Simulation summary

Zn3Pr (Pnma, No. 62) by r2SCAN meta-GGA -> Drude plasma frequency 3.2 eV, v_F,rms 0.35 ×10⁶ m/s, logarithmic average phonon frequency ω_log 9.6 meV, ħω̄_2 12 meV, λ⟨ω²⟩ 110 meV², phonon energy at 50% of the integrated e-ph coupling strength λ 9.6 meV
Mo2Zr2C3 (C2/m, No. 12) by r2SCAN meta-GGA -> Drude plasma frequency 4.0 eV, v_F,rms 0.44 ×10⁶ m/s, logarithmic average phonon frequency ω_log 28 meV, ħω̄_2 41 meV, λ⟨ω²⟩ 830 meV², phonon energy at 50% of the integrated e-ph coupling strength λ 24 meV
Ir2BaP2 (I4/mmm, No. 139) by PBEsol + spin-orbit coupling -> Drude plasma frequency 4.1 eV, v_F,rms 0.48 ×10⁶ m/s, Fermi-level density of states g(E_F) summed over spin 0.53 per eV per atom, EPC constant λ 0.58, transport electron-phonon coupling constant 0.61, phonon energy at which the cumulative transport electron-phonon coupling reaches half its total 12 meV
CuIr2La2 (Immm, No. 71) by PBEsol + spin-orbit coupling -> Drude plasma frequency 3.8 eV, v_F,rms 0.43 ×10⁶ m/s, logarithmic average phonon frequency ω_log 8.2 meV, ħω̄_2 9.9 meV, λ⟨ω²⟩ 61 meV², phonon energy at 50% of the integrated e-ph coupling strength λ 8.2 meV
Rh3LaSi2 (Imma, No. 74) by r2SCAN meta-GGA -> Drude plasma frequency 2.7 eV, v_F,rms 0.54 ×10⁶ m/s, logarithmic average phonon frequency ω_log 17 meV, ħω̄_2 25 meV, λ⟨ω²⟩ 77 meV², phonon energy at 50% of the integrated e-ph coupling strength λ 15 meV
Ga2Pt2ScY (P-3m1, No. 164) by r2SCAN meta-GGA -> Drude plasma frequency 5.1 eV, v_F,rms 0.63 ×10⁶ m/s, Fermi-level density of states g(E_F) summed over spin 0.45 per eV per atom, EPC constant λ 0.59, transport electron-phonon coupling constant 0.66, phonon energy at which the cumulative transport electron-phonon coupling reaches half its total 8.2 meV
IrMg3 (P63cm, No. 185) by r2SCAN meta-GGA -> Drude plasma frequency 4.5 eV, v_F,rms 0.65 ×10⁶ m/s, logarithmic average phonon frequency ω_log 13 meV, ħω̄_2 20 meV, λ⟨ω²⟩ 96 meV², phonon energy at 50% of the integrated e-ph coupling strength λ 11 meV
V3Cu (Cmmm) by r2SCAN meta-GGA -> Drude plasma frequency 5.3 eV, v_F,rms 0.39 ×10⁶ m/s, Fermi-level density of states g(E_F) summed over spin 0.87 per eV per atom, EPC constant λ 0.63, transport electron-phonon coupling constant 0.68, phonon energy at which the cumulative transport electron-phonon coupling reaches half its total 25 meV